First-principles data

Formula & Method & Result \\
\hline
film of tetragonal Ta4N5(100) on monoclinic Ir4Si5(001) & r2SCAN+rVV10 & work of separation 2.63 J/m²; shortest distance across 2.21 Å; contact potential -1.31 eV \\
film of tetragonal Ir3Si(101) on hexagonal SrPd5(0001) & r2SCAN+rVV10 & work of separation 3.88 J/m²; shortest distance across 2.46 Å; contact potential 0.04 eV \\
Cr3Si on GaN(000-1) & r2SCAN & interface energy 2.76 J/m² \\
chalcopyrite CaGeN2(100)/monoclinic TiS3(101) & r2SCAN+rVV10 with HSE06 band edges & valence offset (film less substrate) -1.07 eV; conduction offset (film less substrate) 1.85 eV \\